With DFT (r2SCAN), we obtain for intermetallic Lu2Hf(40-1) surface (C2/m) a surface energy of 1.32 J/m2. With RPBE against the same mixture, we obtain for intermetallic ZrPt5GaAl (I4mm) (compare: mixture) an energy in RPBE above the mixture of its competing phases of 39 meV per atom. With r2SCAN+rVV10, we obtain for the palladium thallium arsenide Pd5TlAs (P4/mmm) a density of 11.83 g/cm³, an energy above competing phases of -56 meV/atom, a cohesive energy of 4.34 eV/atom and a states at Fermi level of 0.15 per eV per atom. With DFT (r2SCAN), we obtain for Be4P6N12Se (I-43m) a density of 3.22 g/cm³ and a cohesive energy of 5.03 eV/atom. With PBEsol, we obtain for Si: the Si(001) surface with 1 Ge and 3 O added, and 1 Si removed, structure 2daaf0 an energy from the start of -0.86 eV. Calculations on intermetallic Sr2Pd2In(101) surface (C2/c) with DFT (r2SCAN) yield a surface energy of 0.73 J/m2. Calculations on potassium bromate (R3m) with hybrid DFT (HSE06) yield a calculated band gap of 5.20 eV. With HSE06+D3, we obtain for scandium oxybromide (Pmmn) a calculated least direct gap of 4.92 eV, a density of 3.98 g/cm³ and an energy above competing phases of -27 meV/atom.